First-principles data

| Formula | Case | Theory | Remark | Result |
|---|---|---|---|---|
| bare Ru(0001) slab | WCl5 adsorbed, at a gas pressure of 10 Pa, in a 1.01 nm² simulation cell | transition-state theory on optB88-vdW//r²SCAN+rVV10 | not checked against measurements | log10 of the equilibrium fractional coverage by the intact molecule at 250 °C, ignoring reactions 0.0 |
| Si(100)-2×1:H, with a single H on every dimer atom | Si2Cl6 adsorbed, at a gas pressure of 10 Pa, in a 1.18 nm² simulation cell | transition-state theory on ωB97M-V//r²SCAN+rVV10 | not checked against measurements | log10 of the equilibrium fractional coverage by the intact molecule at 250 °C, ignoring reactions -7.9 |
| bare Mo(110) slab | MoCl5 adsorbed on a full inhibitor layer of methanethiol (bound by MeSH → CH3S* + ½ H2; 7.8 per nm²), at a gas pressure of 10 Pa, in a 1.54 nm² simulation cell | transition-state theory on rev-vdW-DF2//r²SCAN+rVV10 | not checked against measurements; each molecule is taken to wait as the bound ion; the adsorbed precursor is ionized, so this holds only at about one per cell; with estimated vibrations | log10 of the equilibrium fractional coverage by the intact molecule at 400 °C, ignoring reactions 0.0 |
| methylated amorphous SiO2 with 2.8 Si-CH3/nm² and 1.4 OH/nm² (model of SiOCH) | RuO4 adsorbed, at a gas pressure of 10 Pa, in a 1.45 nm² simulation cell | transition-state theory on optB88-vdW//r²SCAN+rVV10 | not checked against measurements; a lower, reacted state exists; one patch of a glass that a learned potential made; the slab may have a lower form | log10 of the equilibrium fractional coverage by the intact molecule at 250 °C, ignoring reactions -5.6 |
| bare TiN(100) | tricarbonyl(1,3-cyclohexadiene)ruthenium adsorbed on a full inhibitor layer of butylphosphonic acid (bound by BuPO3H2 → PC4H10O3* + ½ H2; 5.6 per nm²), less one molecule per cell,, 1.78 nm² cell, gas at 10 Pa | transition-state theory on rev-vdW-DF2//r²SCAN+rVV10 | not checked against measurements; with estimated vibrations | log10 of the equilibrium fractional coverage by the intact molecule at 250 °C, ignoring reactions -10.5 |
| amorphous Al2O3 surface with an OH density of 7.2 nm⁻² | MoO2Cl2 adsorbed on a full inhibitor layer of 1-octanethiol (bound by OctSH + OH* → C8H17S* + H2O; 4.5 per nm²), at a gas pressure of 10 Pa, in a 1.11 nm² simulation cell | transition-state theory on optB88-vdW//r²SCAN+rVV10 | not checked against measurements; one patch of a glass that a learned potential made; the slab has a lower form; with estimated vibrations | log10 of the equilibrium fractional coverage by the intact molecule at 400 °C, ignoring reactions -9.5 |
| Cu(100), with half a layer of Cl in fourfold hollows (c(2×2)) | H2 adsorbed, at a gas pressure of 10 Pa, in a 1.01 nm² simulation cell | transition-state theory on r²SCAN+rVV10 | not checked against measurements | log10 of the equilibrium fractional coverage by the intact molecule at 250 °C, ignoring reactions -6.8 |
| bare W(110) slab | MoCl5 adsorbed on a full inhibitor layer of 1,3-dimethylimidazol-2-ylidene (bound by IMe → C5H7N2* + ½ H2; 3.4 per nm²), less one molecule per cell,, at a gas pressure of 10 Pa, in a 1.48 nm² simulation cell | transition-state theory on rev-vdW-DF2//r²SCAN+rVV10 | not checked against measurements; with estimated vibrations | log10 of the equilibrium fractional coverage by the intact molecule at 400 °C, ignoring reactions 0.0 |
| β-Si3N4(0001) with 6.0 × 10¹⁴ cm⁻² OH and 6.0 × 10¹⁴ cm⁻² NH | bis(acetylacetonato)dioxomolybdenum adsorbed, at a gas pressure of 10 Pa, in a 1.50 nm² simulation cell | transition-state theory on HSE06-D3(BJ)//r²SCAN+rVV10 | not checked against measurements; the slab has a lower form | log10 of the equilibrium fractional coverage by the intact molecule at 250 °C, ignoring reactions -2.1 |
| amorphous HfO2 surface with an OH density of 6.7 nm⁻² | bis(ethylcyclopentadienyl)ruthenium adsorbed on a full inhibitor layer of butylphosphonic acid (bound by BuPO3H2 + OH* → PC4H10O3* + H2O; 3.3 per nm²), at a gas pressure of 10 Pa, in a 1.19 nm² simulation cell | transition-state theory on rev-vdW-DF2//r²SCAN+rVV10 | not checked against measurements; one patch of a glass that a learned potential made; with estimated vibrations | log10 of the equilibrium fractional coverage by the intact molecule at 250 °C, ignoring reactions -8.4 |
| hydroxylated m-ZrO2(-111) with 4.5 bridging OH/nm² | HfCl4 adsorbed on a full inhibitor layer of bis(dimethylamino)dimethylsilane (bound by SiMe2(NMe2)2 + H* → SiC4H12N* + C2H7N; 2.3 per nm²), at a gas pressure of 10 Pa, in a 1.33 nm² simulation cell | transition-state theory on optB88-vdW//r²SCAN+rVV10 | not checked against measurements; the reference layer relaxed to a lower form; with estimated vibrations | log10 of the equilibrium fractional coverage by the intact molecule at 250 °C, ignoring reactions -9.0 |
| amorphous TiO2 surface with an OH density of 4.1 nm⁻² | ethanol adsorbed, at a gas pressure of 10 Pa, in a 1.46 nm² simulation cell | transition-state theory on rev-vdW-DF2//r²SCAN+rVV10 | not checked against measurements; one patch of a glass that a learned potential made | log10 of the equilibrium fractional coverage by the intact molecule at 250 °C, ignoring reactions -3.9 |